First-principles data

1. BaSrTi2O6 (P4/mmm, tetragonal): PBE (remark: doubtful: it includes the strain energy of another functional's geometry) formation energy -3.11 eV/atom